Computed values

GLLB-SC predicts that tetragonal ordered Zr<sub>0.25</sub>Ti<sub>0.75</sub>O<sub>2</sub> (I-42m, No. 121) (fixed Hf<sub>3</sub>ZrO<sub>8</sub> cell) has a computed band gap of 3.87 eV.
WC gives a 2D form of HfSiTe a work function of 4.67 eV.